Simulation summary

With r2SCAN+rVV10, we obtain for Tl3VS4 in I-43m a highest-frequency S NQR line of 1.65 MHz. Calculations on BaRh4Sb12 in Im-3 with r2SCAN+rVV10 yield a highest-frequency Sb NQR line of 49.9 MHz.